Calculated properties

RhPt₂Bi₄ in C2/m, No. 12 | DFT-r2SCAN | bulk modulus: 88 GPa
Hf₂NiPt in P2₁/m, No. 11 | DFT-r2SCAN | bulk modulus: 176 GPa
LaYAuGa in F4̄3m, No. 216 | DFT-r2SCAN | bulk modulus: 71 GPa
La₆Sb₃P₂Se in C2/m, No. 12 | r²SCAN+rVV10 | bulk modulus: 67 GPa